Computed values

[r²SCAN] FeGe8La4Rh2Ru in Cm: mean nearest-neighbour (NN) distance of iron for a coordination number of 4 = 2.373 Å, mean nearest-neighbour (NN) distance of ruthenium for a coordination number of 4 = 2.472 Å
[GGA-PBEsol] Cl3FeK in C2/m: mean nearest-neighbour (NN) distance of iron for a coordination number of 4 = 2.252 Å